Calculated properties

Crystal & Space group & Theory & Volume [Å³ per atom] \\
\hline
Cs$_2$LiAlCl$_6$ & P$\bar{3}$m1, No. 164 & r2SCAN+rVV10 & 26.1 \\